* Tl$_3$Np$_3$ZrS$_8$ [R$\bar{3}$m, no. 166]: r²SCAN+rVV10 hole effective mass in the ab plane 0.58 mₑ, effective mass of holes in the c direction 5.5 mₑ
* Sc$_2$TiZnC [P4/mmm, no. 123]: r2SCAN mean Sc Bader volume 11.6 Å³, mean Ti Bader volume 13.3 Å³, mean Zn Bader volume 31.0 Å³, mean C Bader volume 16.3 Å³
* Ba$_2$P [Pnnm, no. 58]: r²SCAN+rVV10 5p-projected electron count per Ba site in the occupied bands 6.0, DOS-weighted average of E − E$_F$ over occupied Ba 5p states -14.01 eV, 3p-projected electron count per P site in the occupied bands 5.0, DOS-weighted average of E − E$_F$ over occupied P 3p states -1.64 eV
* C24H18BrCo2KO8 [P-1]: r²SCAN+rVV10 EFG V$_{zz}$ (K) -2.05 ×10²¹ V/m², (V$_{xx}$ − V$_{yy}$)/V$_{zz}$ at the K site 0.86, magnitude of the K quadrupole coupling constant 2.98 MHz, highest pure quadrupole resonance frequency of potassium 1.67 MHz, EFG V$_{zz}$ (Co) 15.2 ×10²¹ V/m², (V$_{xx}$ − V$_{yy}$)/V$_{zz}$ at the Co site 0.12